DFT results

crystal  space group  system  functional  result
tetragonal Hg₃RhHf₂  P4mm  -  OFR2  heat of formation -0.23 eV per atom
orthorhombic SnFeAg₂S₄  Fmm2  +2% biaxial strain in the (001) plane  PBEsol  longest Fe bond length in the first coordination shell 2.261 angstrom; out-of-plane strain normal to (001) -2.769 %